DFT results

Compound; Space group; System; measured; Method; Remark; Result
Ga₃Ge₂; #166; at the lattice parameters of Ga₃Sn₂; -; r2SCAN; -; density of states N(E) averaged over approximately E_F ± 0.2 eV 0.477 states/eV per atom
RuCoCuAl; #99; [001]–[110] shear strain: +3%; -; PBEsol+SOC; -; "density of states N(E) averaged over approximately E_F ± 0.2 eV 1.179 states/eV per atom; max. atomic spin moment m_s 1.019 μ_B; magnitude of the largest atomic orbital magnetic moment 0.066 μ_B"
Hf₂TiW₃C₂; #156; ε_biax = +2.25% in the (0001) plane; -; r2SCAN; -; "density of states N(E) averaged over approximately E_F ± 0.2 eV 0.879 states/eV per atom; energy difference ΔE with respect to the unstrained lattice 17.18 meV per atom; avg. in-plane stress (+ = tension) 8.181 GPa"
EuAu; #63; -; -; r2SCAN; -; "density of states N(E) averaged over approximately E_F ± 0.2 eV 1.206 states/eV per atom; mean Fermi velocity ⟨v_F⟩ 2.586 10⁵ m/s; spin polarization ratio near the Fermi energy 57.69 %; max. atomic spin moment m_s 6.563 μ_B"
WSnS₂Se₂; #164; -; -; optB86b-vdW; -; density of states N(E) averaged over approximately E_F ± 0.2 eV 0.301 states/eV per atom
Nb6CuP2; P-62m; on the lattice of Zr6CuP2; -; TM; -; density of states N(E) averaged over approximately E_F ± 0.2 eV 0.982 states/eV per atom
V₂NbCu₃; #123; at the lattice parameters of V₂NbIr₃; -; PBEsol; -; "density of states N(E) averaged over approximately E_F ± 0.2 eV 1.249 states/eV per atom; G_VRH 44.79 GPa; modulus of elasticity (Hill average) 119.9 GPa; elastic stiffness coefficient c11 147.2 GPa; elastic stiffness coefficient c12 98.66 GPa; elastic stiffness coefficient c13 116.0 GPa"
YCu4Al2; I4/mmm; -; -; PBEsol; -; density of states N(E) averaged over approximately E_F ± 0.2 eV 0.378 states/eV per atom
LiNi2As2; I4/mmm; -; -; PBEsol; -; density of states N(E) averaged over approximately E_F ± 0.2 eV 0.558 states/eV per atom
Ba₂Zn₂In; #15; -; -; r2SCAN; -; "density of states N(E) averaged over approximately E_F ± 0.2 eV 0.676 states/eV per atom; G_VRH 12.95 GPa; modulus of elasticity (Hill average) 33.79 GPa; isotropic Poisson ratio (VRH) 0.305; aggregate compressional wave velocity V_P 2.876 km s⁻¹; transverse acoustic velocity v_T in polycrystalline form 1.524 km s⁻¹"
UPdSn; #191; -; -; HSE06; -; "density of states N(E) averaged over approximately E_F ± 0.2 eV 0.552 states/eV per atom; energy difference ΔE with respect to the P63/mmc phase 296.6 meV per atom"
Nb₃Zr₃VBi₂; #189; -; -; r²SCAN+SOC; -; density of states N(E) averaged over approximately E_F ± 0.2 eV 0.998 states/eV per atom
ScAuAl; #189; -; -; optPBE-vdW; -; density of states N(E) averaged over approximately E_F ± 0.2 eV 0.348 states/eV per atom
Y₆Ga₂CN; #123; -; -; PBEsol; -; density of states N(E) averaged over approximately E_F ± 0.2 eV 0.307 states/eV per atom
Mn₃Si (trimanganese silicide); #194; at the lattice parameters of Mn₃Ge; unstrained Mn3Si (DO3, Fm-3m): ordered moment 0.19 μB (for Mn, A,C site); HISS; -; "density of states N(E) averaged over approximately E_F ± 0.2 eV 0.370 states/eV per atom; spin polarization ratio near the Fermi energy -32.62 %; max. atomic spin moment m_s 3.623 μ_B"
TiNbSb; #129; -; -; r2SCAN; -; "density of states N(E) averaged over approximately E_F ± 0.2 eV 0.508 states/eV per atom; G_VRH 82.40 GPa; modulus of elasticity (Hill average) 207.6 GPa; energy difference ΔE with respect to the I4mm phase 14.33 meV per atom; isotropic Poisson ratio (VRH) 0.259; aggregate compressional wave velocity V_P 5.706 km s⁻¹"
Y2AuPd3; P4mm; +1.5% uniaxial strain along [100], other dimensions held; -; BEEF-vdW; doubtful; density of states N(E) averaged over approximately E_F ± 0.2 eV 0.422 states/eV per atom
cubic perovskite SrNbO₃; #221; -; -; TM; -; density of states N(E) averaged over approximately E_F ± 0.2 eV 0.247 states/eV per atom
NiAu₃In; #107; -; -; PBEsol; -; density of states N(E) averaged over approximately E_F ± 0.2 eV 0.528 states/eV per atom
Co2NiAl3; P3m1; -; -; v2-sregTM; -; "density of states N(E) averaged over approximately E_F ± 0.2 eV 0.779 states/eV per atom; spin polarization ratio near the Fermi energy -39.48 %; max. atomic spin moment m_s 1.872 μ_B"
Zr₂V₂Si₃; #12; -; -; r2SCAN; -; density of states N(E) averaged over approximately E_F ± 0.2 eV 0.534 states/eV per atom
trigonal BaSi2; P-3m1; +1.6% uniaxial strain along [11-20]; -; PBEsol; -; "density of states N(E) averaged over approximately E_F ± 0.2 eV 0.385 states/eV per atom; mean Fermi velocity ⟨v_F⟩ 5.910 10⁵ m/s; energy difference ΔE with respect to the unstrained lattice 1.691 meV per atom; axial stress under uniaxial loading (tensile positive) 1.202 GPa"
Sn₂Te₂Se; #36; uniaxial [100] strain of -2.25%; -; BEEF-vdW; -; density of states N(E) averaged over approximately E_F ± 0.2 eV 0.474 states/eV per atom
Ba₂PtNiO₆; #225; -; -; LDA; -; "density of states N(E) averaged over approximately E_F ± 0.2 eV 1.187 states/eV per atom; max. atomic spin moment m_s 0.000 μ_B; spin polarization ratio near the Fermi energy -58.54 %"
SrNiAgSi; #160; -; -; rSCAN; -; "density of states N(E) averaged over approximately E_F ± 0.2 eV 0.450 states/eV per atom; mean Fermi velocity ⟨v_F⟩ 5.839 10⁵ m/s"
CaMnAl₆; #123; -; -; r2SCAN; -; "density of states N(E) averaged over approximately E_F ± 0.2 eV 0.368 states/eV per atom; max. atomic spin moment m_s 3.127 μ_B"
CrPt₅; #123; -; -; WC; -; "density of states N(E) averaged over approximately E_F ± 0.2 eV 1.349 states/eV per atom; spin polarization ratio near the Fermi energy 7.08 %; max. atomic spin moment m_s 0.831 μ_B"
MnAu₂Ga; #225; -; -; rSCAN; -; "density of states N(E) averaged over approximately E_F ± 0.2 eV 0.369 states/eV per atom; mean Fermi velocity ⟨v_F⟩ 9.153 10⁵ m/s; spin polarization ratio near the Fermi energy -23.26 %; max. atomic spin moment m_s 4.025 μ_B"
YPd₂; #227; -; -; v2-sregTM; -; density of states N(E) averaged over approximately E_F ± 0.2 eV 0.499 states/eV per atom
ordered Pd₄Te₀.₅S₀.₅; #81; [110]–[001] shear strain: +4.5%; -; vdW-DF; -; density of states N(E) averaged over approximately E_F ± 0.2 eV 0.484 states/eV per atom
CrNi₇; #225; -; -; r2SCAN; -; "density of states N(E) averaged over approximately E_F ± 0.2 eV 1.226 states/eV per atom; spin polarization ratio near the Fermi energy -27.85 %; max. atomic spin moment m_s 2.772 μ_B"
Ni₇Ga; #139; at the lattice parameters of Fe₇Ga; -; BLYP; -; "density of states N(E) averaged over approximately E_F ± 0.2 eV 1.333 states/eV per atom; spin polarization ratio near the Fermi energy -43.94 %; max. atomic spin moment m_s 0.477 μ_B"